DFT results

PBEsol predicts that Cr5Ir (P4/mmm) has a density of states N(E) averaged over approximately EF ± 0.4 eV of 1.110 states/eV per atom.

HSE12s gives a Ge-for-Sb substitution (GeSb) in a sheet of BiSbSeTe2 (1 in 7) (remark: doubtful) a CBM depth below vacuum of 5.4 eV.

PBEsol predicts that the (100) surface of Ag2CuSnSe4 (I-4) (5.9 Å film) has a density of states N(E) averaged over approximately EF ± 0.2 eV of 0.531 states/eV per atom.

r2SCAN gives a neutral vacant Bi site (VBi) (6-fold site) in As3Bi4 (#166) (28-atom cell) a density of states N(E) averaged over approximately EF ± 0.4 eV of 0.485 states/eV per atom.

HSE06 predicts that a neutral K antisite on the Zr site (KZr) in K2PbSe4Zr (#10) (32-atom cell) has a calculated widest band gap in the vicinity of the Fermi level of 1.733 eV and a calculated energy separation between the highest filled and lowest empty states of 0.000 eV.

PBEsol gives a (110) slab of AgCsSe3U (#63) (4.0 Å film) a maximum local spin moment of 1.970 Bohr magnetons.

LDA gives Cu4MnTe4 (#121) a net magnetic moment μ of 0.4 μ_B/atom.

PBEsol gives a neutral Sc vacancy in LaScAl4 (C2/m) (36-atom cell, from the pure elements) a formation enthalpy of 1.7 eV.

r2SCAN predicts that a (110) slab of CaGa2La2Ni4 (#12) (7.6 Å film) has a WF of 2.8 eV.

MACE-MPA-0 (machine-learned potential) gives Al4Au4SrY3 (#6) a cell volume per atom of 22 Å3/atom.

r2SCAN gives STe3Zr5 (#8) a ΔHf of -1.1 eV atom⁻¹.

r2SCAN gives a (11-20) slab of BeHSbSr (#156) (16.8 Å film) a calculated minimum vertical band gap of 1.849 eV.